First-principles data

(11-20)-oriented rhombohedral Hg2PBr surface [#160], 8.7 Å slab by GGA-PBE => mean NN distance 2.478 Å, geometric slab thickness excluding atomic radii 7.308 Å, minimum atomic pair distance r_min 2.395 Å
(110)-oriented tetragonal BiLi surface [#123], 9.4 Å slab by r2SCAN meta-GGA => mean NN distance 3.015 Å, geometric slab thickness excluding atomic radii 6.838 Å, minimum atomic pair distance r_min 2.954 Å
FeTeSe [Pmn21], (100) surface, 5.6 Å film by GGA-PBE (remark: doubtful) => mean NN distance 2.298 Å, geometric slab thickness excluding atomic radii 3.840 Å, minimum atomic pair distance r_min 2.204 Å
Ru, (0001) film, about 9 Å thick, with Mo for the outermost Ru by GGA-PBE => mean NN distance 2.644 Å, thickness between the outermost atoms 6.506 Å, nearest-neighbor distance between a substituted site and the rest of the film 2.644 Å
(11-20)-oriented rhombohedral SnCdSb2 surface [#160], 7.1 Å slab by GGA-PBE => mean NN distance 2.828 Å, geometric slab thickness excluding atomic radii 5.423 Å, minimum atomic pair distance r_min 2.790 Å
(001)-oriented orthorhombic Nb2TaCN2 surface [#71], 9.5 Å slab by GGA-PBE => mean NN distance 2.131 Å, geometric slab thickness excluding atomic radii 7.718 Å, minimum atomic pair distance r_min 2.066 Å
orthorhombic CoB (cobalt monoboride) [#62], (001) facet, 7.8 Å slab by GGA-PBE => mean NN distance 1.909 Å, geometric slab thickness excluding atomic radii 6.590 Å, minimum atomic pair distance r_min 1.724 Å
(11-20)-oriented rhombohedral LaRbO2 surface [#166], 3.8 Å slab by GGA-PBE => mean NN distance 2.331 Å, geometric slab thickness excluding atomic radii 2.152 Å, minimum atomic pair distance r_min 2.191 Å
(100)-oriented monoclinic RhRu surface [#5], 12.6 Å slab by GGA-PBEsol => mean NN distance 2.586 Å, geometric slab thickness excluding atomic radii 11.22 Å, minimum atomic pair distance r_min 2.500 Å
TaRuN [P4/nmm], (100) surface, 4.5 Å film by GGA-PBE => mean NN distance 2.053 Å, geometric slab thickness excluding atomic radii 3.138 Å, minimum atomic pair distance r_min 1.961 Å
(110)-oriented tetragonal ordered Hf0.5Zr0.5O2 surface [#88], 7.2 Å slab by GGA-PBE => mean NN distance 2.020 Å, geometric slab thickness excluding atomic radii 5.687 Å, minimum atomic pair distance r_min 2.002 Å
(100)-oriented monoclinic Ca5Ba2 surface [#12], 19.7 Å slab by GGA-PBEsol => mean NN distance 3.827 Å, geometric slab thickness excluding atomic radii 17.94 Å, minimum atomic pair distance r_min 3.709 Å
(100)-oriented ε-SnAg3 surface, 11.9 Å slab by GGA-PBEsol => mean NN distance 2.916 Å, geometric slab thickness excluding atomic radii 9.825 Å, minimum atomic pair distance r_min 2.896 Å
(010)-oriented monoclinic Zr4CN3 surface [#12], 6.5 Å slab by GGA-PBEsol => mean NN distance 2.155 Å, geometric slab thickness excluding atomic radii 4.912 Å, minimum atomic pair distance r_min 2.106 Å
(001)-oriented monoclinic silver carbonate surface, 9.8 Å slab by r2SCAN meta-GGA => mean NN distance 1.573 Å, geometric slab thickness excluding atomic radii 8.732 Å, minimum atomic pair distance r_min 1.275 Å
greenockite (cadmium sulphide), (10-10) facet, 14.5 Å slab by GGA-PBE => mean NN distance 2.523 Å, geometric slab thickness excluding atomic radii 12.54 Å, minimum atomic pair distance r_min 2.436 Å